## cubic perovskite lead metagermanate, uniaxial strain ∥ [001]: -1%
SevenNet-0+D3(BJ) (machine-learned potential) results
strain energy: 0.602 meV/atom
uniaxial stress (tension positive): -1.679 GPa